Simulation summary

formula & case & functional & remark & deuterium kinetic isotope effect (k$_{H}$/k$_{D}$) on the forward rate constant at 125 °C & deuterium kinetic isotope effect (k$_{H}$/k$_{D}$) on the forward rate constant at 400 °C \\
\hline
O vacancy in the vicinity of the a-InGaZnO$_{4}$/a-SiO$_{2}$ interface & 6.3 Å into the amorphous InGaZnO4 from interface 2, total charge +2, reaction: H in the O vacancy + H on a nearby anion → the vacancy + H2 & r2SCAN + harmonic transition-state theory & one path at one site in one model; the reactants have a lower arrangement; only H's modes are counted, with one too many at the saddle; no tunnelling; not checked against measurements & 1.6 & 1.3 \\